First-principles data

We ran DFT-r2SCAN on O₂SeY₂ [No. 164] and found that its square root of the per-axis mean-square displacement (MSD) of Y at 0 K is 0.035 angstrom, its square root of the per-axis mean-square displacement (MSD) of O at 0 K is 0.054 angstrom and its square root of the per-axis mean-square displacement (MSD) of Se at 0 K is 0.039 angstrom.

When Br₅Pb₂Rb [No. 140] is calculated with r2SCAN+rVV10, the square root of the per-axis mean-square displacement (MSD) of Rb at 0 K is 0.057 angstrom, the square root of the per-axis mean-square displacement (MSD) of Pb at 0 K is 0.044 angstrom and the square root of the per-axis mean-square displacement (MSD) of Br at 0 K is 0.053 angstrom.

When CaO₆PtSr₂ [No. 14] is calculated with DFT-r2SCAN, the square root of the per-axis mean-square displacement (MSD) of Sr at 0 K is 0.043 angstrom, the square root of the per-axis mean-square displacement (MSD) of Ca at 0 K is 0.043 angstrom, the square root of the per-axis mean-square displacement (MSD) of Pt at 0 K is 0.026 angstrom and the square root of the per-axis mean-square displacement (MSD) of O at 0 K is 0.061 angstrom.

When Al₂Ca₅Sb₆ [No. 55] is calculated with r2SCAN+rVV10, the square root of the per-axis mean-square displacement (MSD) of Ca at 0 K is 0.055 angstrom, the square root of the per-axis mean-square displacement (MSD) of Al at 0 K is 0.056 angstrom and the square root of the per-axis mean-square displacement (MSD) of Sb at 0 K is 0.040 angstrom.

We ran DFT-r2SCAN on AgCrO₆Te [No. 9] and found that its square root of the per-axis mean-square displacement (MSD) of Ag at 0 K is 0.037 angstrom, its square root of the per-axis mean-square displacement (MSD) of Cr at 0 K is 0.038 angstrom, its square root of the per-axis mean-square displacement (MSD) of Te at 0 K is 0.031 angstrom and its square root of the per-axis mean-square displacement (MSD) of O at 0 K is 0.055 angstrom.

When Li₈NbO₆ [No. 2] is calculated with DFT-r2SCAN, the square root of the per-axis mean-square displacement (MSD) of Li at 0 K is 0.081 angstrom, the square root of the per-axis mean-square displacement (MSD) of Nb at 0 K is 0.033 angstrom and the square root of the per-axis mean-square displacement (MSD) of O at 0 K is 0.057 angstrom.

We ran DFT-r2SCAN on Cu₂O₅Sc₂ [No. 33] and found that its square root of the per-axis mean-square displacement (MSD) of Cu at 0 K is 0.041 angstrom, its square root of the per-axis mean-square displacement (MSD) of Sc at 0 K is 0.042 angstrom and its square root of the per-axis mean-square displacement (MSD) of O at 0 K is 0.054 angstrom.

When SrMg2Au [Cmcm] is calculated with DFT-r2SCAN, the square root of the per-axis mean-square displacement (MSD) of Sr at 0 K is 0.047 angstrom, the square root of the per-axis mean-square displacement (MSD) of Mg at 0 K is 0.064 angstrom and the square root of the per-axis mean-square displacement (MSD) of Au at 0 K is 0.038 angstrom.

When MgS₂Zn [No. 115] is calculated with DFT-r2SCAN, the square root of the per-axis mean-square displacement (MSD) of Mg at 0 K is 0.059 angstrom, the square root of the per-axis mean-square displacement (MSD) of Zn at 0 K is 0.048 angstrom and the square root of the per-axis mean-square displacement (MSD) of S at 0 K is 0.052 angstrom.

When FeB-type YNi [Pnma] is calculated with DFT-r2SCAN, the square root of the per-axis mean-square displacement (MSD) of Y at 0 K is 0.042 angstrom and the square root of the per-axis mean-square displacement (MSD) of Ni at 0 K is 0.050 angstrom.

We ran r2SCAN+rVV10 on matlockite-type BaBrF [No. 129] and found that its square root of the per-axis mean-square displacement (MSD) of Ba at 0 K is 0.038 angstrom, its square root of the per-axis mean-square displacement (MSD) of Br at 0 K is 0.049 angstrom and its square root of the per-axis mean-square displacement (MSD) of F at 0 K is 0.066 angstrom.

When CaCrF₆ [No. 148] is calculated with r2SCAN+U, the square root of the per-axis mean-square displacement (MSD) of Ca at 0 K is 0.054 angstrom, the square root of the per-axis mean-square displacement (MSD) of Cr at 0 K is 0.044 angstrom and the square root of the per-axis mean-square displacement (MSD) of F at 0 K is 0.072 angstrom.

When Sr4Bi2O [I4mm] is calculated with r2SCAN+rVV10, the square root of the per-axis mean-square displacement (MSD) of Sr at 0 K is 0.046 angstrom, the square root of the per-axis mean-square displacement (MSD) of Bi at 0 K is 0.036 angstrom and the square root of the per-axis mean-square displacement (MSD) of O at 0 K is 0.074 angstrom.

When CoO₂₄P₆Ti₄ [No. 148] is calculated with r2SCAN+U, the square root of the per-axis mean-square displacement (MSD) of Co at 0 K is 0.046 angstrom, the square root of the per-axis mean-square displacement (MSD) of Ti at 0 K is 0.039 angstrom, the square root of the per-axis mean-square displacement (MSD) of P at 0 K is 0.039 angstrom and the square root of the per-axis mean-square displacement (MSD) of O at 0 K is 0.060 angstrom.

When In₄Se₈Sn [No. 160] is calculated with r2SCAN+rVV10, the square root of the per-axis mean-square displacement (MSD) of In at 0 K is 0.044 angstrom, the square root of the per-axis mean-square displacement (MSD) of Sn at 0 K is 0.042 angstrom and the square root of the per-axis mean-square displacement (MSD) of Se at 0 K is 0.045 angstrom.

When ClGdO₃Se [No. 62] is calculated with DFT-r2SCAN, the square root of the per-axis mean-square displacement (MSD) of Gd at 0 K is 0.034 angstrom, the square root of the per-axis mean-square displacement (MSD) of Se at 0 K is 0.041 angstrom, the square root of the per-axis mean-square displacement (MSD) of Cl at 0 K is 0.068 angstrom and the square root of the per-axis mean-square displacement (MSD) of O at 0 K is 0.067 angstrom.

We ran DFT-r2SCAN on AuCsF₆ [No. 148] and found that its square root of the per-axis mean-square displacement (MSD) of Cs at 0 K is 0.052 angstrom, its square root of the per-axis mean-square displacement (MSD) of Au at 0 K is 0.041 angstrom and its square root of the per-axis mean-square displacement (MSD) of F at 0 K is 0.078 angstrom.

We ran DFT-r2SCAN on MnRh [Pm-3m] and found that its square root of the per-axis mean-square displacement (MSD) of Mn at 0 K is 0.042 angstrom and its square root of the per-axis mean-square displacement (MSD) of Rh at 0 K is 0.036 angstrom.

When IrO₆PdSr [No. 163] is calculated with DFT-r2SCAN, the square root of the per-axis mean-square displacement (MSD) of Sr at 0 K is 0.042 angstrom, the square root of the per-axis mean-square displacement (MSD) of Pd at 0 K is 0.031 angstrom, the square root of the per-axis mean-square displacement (MSD) of Ir at 0 K is 0.028 angstrom and the square root of the per-axis mean-square displacement (MSD) of O at 0 K is 0.057 angstrom.

When Gd₃O₁₂Sc₅ [No. 230] is calculated with DFT-r2SCAN, the square root of the per-axis mean-square displacement (MSD) of Gd at 0 K is 0.033 angstrom, the square root of the per-axis mean-square displacement (MSD) of Sc at 0 K is 0.041 angstrom and the square root of the per-axis mean-square displacement (MSD) of O at 0 K is 0.058 angstrom.

We ran DFT-r2SCAN on Mg₂P₃Sr₂ [No. 12] and found that its square root of the per-axis mean-square displacement (MSD) of Sr at 0 K is 0.043 angstrom, its square root of the per-axis mean-square displacement (MSD) of Mg at 0 K is 0.057 angstrom and its square root of the per-axis mean-square displacement (MSD) of P at 0 K is 0.052 angstrom.

When AlBCu₂S₄ [No. 82] is calculated with DFT-r2SCAN, the square root of the per-axis mean-square displacement (MSD) of Cu at 0 K is 0.050 angstrom, the square root of the per-axis mean-square displacement (MSD) of Al at 0 K is 0.050 angstrom, the square root of the per-axis mean-square displacement (MSD) of B at 0 K is 0.058 angstrom and the square root of the per-axis mean-square displacement (MSD) of S at 0 K is 0.046 angstrom.

When Sc2Se3 [R-3] is calculated with DFT-r2SCAN, the square root of the per-axis mean-square displacement (MSD) of Sc at 0 K is 0.048 angstrom and the square root of the per-axis mean-square displacement (MSD) of Se at 0 K is 0.042 angstrom.

We ran r2SCAN+rVV10 on BiRbTe₂ [No. 166] and found that its square root of the per-axis mean-square displacement (MSD) of Rb at 0 K is 0.055 angstrom, its square root of the per-axis mean-square displacement (MSD) of Bi at 0 K is 0.039 angstrom and its square root of the per-axis mean-square displacement (MSD) of Te at 0 K is 0.043 angstrom.

We ran r2SCAN+rVV10 on IOTm [No. 129] and found that its square root of the per-axis mean-square displacement (MSD) of Tm at 0 K is 0.031 angstrom, its square root of the per-axis mean-square displacement (MSD) of O at 0 K is 0.051 angstrom and its square root of the per-axis mean-square displacement (MSD) of I at 0 K is 0.043 angstrom.

When CSb₃Zr₅ [No. 193] is calculated with DFT-r2SCAN, the square root of the per-axis mean-square displacement (MSD) of Zr at 0 K is 0.036 angstrom, the square root of the per-axis mean-square displacement (MSD) of C at 0 K is 0.058 angstrom and the square root of the per-axis mean-square displacement (MSD) of Sb at 0 K is 0.034 angstrom.

When La2O2(SO4) [C2/c] is calculated with DFT-r2SCAN, the square root of the per-axis mean-square displacement (MSD) of La at 0 K is 0.033 angstrom, the square root of the per-axis mean-square displacement (MSD) of S at 0 K is 0.042 angstrom and the square root of the per-axis mean-square displacement (MSD) of O at 0 K is 0.061 angstrom.

We ran r2SCAN+rVV10 on BaSrMgSe3 [Pnma] and found that its square root of the per-axis mean-square displacement (MSD) of Ba at 0 K is 0.040 angstrom, its square root of the per-axis mean-square displacement (MSD) of Sr at 0 K is 0.046 angstrom, its square root of the per-axis mean-square displacement (MSD) of Mg at 0 K is 0.057 angstrom and its square root of the per-axis mean-square displacement (MSD) of Se at 0 K is 0.046 angstrom.

When NiOSSr [No. 129] is calculated with DFT-r2SCAN, the square root of the per-axis mean-square displacement (MSD) of Sr at 0 K is 0.045 angstrom, the square root of the per-axis mean-square displacement (MSD) of Ni at 0 K is 0.044 angstrom, the square root of the per-axis mean-square displacement (MSD) of O at 0 K is 0.066 angstrom and the square root of the per-axis mean-square displacement (MSD) of S at 0 K is 0.051 angstrom.

We ran DFT-r2SCAN on Al₂CO [No. 166] and found that its square root of the per-axis mean-square displacement (MSD) of Al at 0 K is 0.044 angstrom, its square root of the per-axis mean-square displacement (MSD) of C at 0 K is 0.050 angstrom and its square root of the per-axis mean-square displacement (MSD) of O at 0 K is 0.052 angstrom.

We ran r2SCAN+rVV10 on C₂H₃O₇PU [No. 14] and found that its square root of the per-axis mean-square displacement (MSD) of U at 0 K is 0.031 angstrom, its square root of the per-axis mean-square displacement (MSD) of H at 0 K is 0.137 angstrom, its square root of the per-axis mean-square displacement (MSD) of C at 0 K is 0.062 angstrom, its square root of the per-axis mean-square displacement (MSD) of P at 0 K is 0.042 angstrom and its square root of the per-axis mean-square displacement (MSD) of O at 0 K is 0.067 angstrom.

When HgAsP [R3m] is calculated with r2SCAN+rVV10, the square root of the per-axis mean-square displacement (MSD) of Hg at 0 K is 0.058 angstrom, the square root of the per-axis mean-square displacement (MSD) of As at 0 K is 0.046 angstrom and the square root of the per-axis mean-square displacement (MSD) of P at 0 K is 0.054 angstrom.